At the r2SCAN level, an O atom (bonded to 2 Ga and 1 Zn; 3.53 Å from the defect) at interstitial H (charge -1; as a hydroxyl; nearest metals Ga at 2.4 Å, Zn at 2.5 Å, Zn at 2.5 Å, In at 2.6 Å and In at 3.1 Å) in low-density amorphous InGaZnO$_4$ (5.24 g/cm³) (remark: such values missed their lab check; a learned potential made the glass; metals trap two of the electrons, and in HSE06 such forms are almost never as stable as charge +1; includes a lasting rearrangement of the glass) shows a ¹⁷O quadrupole coupling C_Q (eQV_zz/h) of 4.57 MHz and an EFG asymmetry parameter η of 0.71.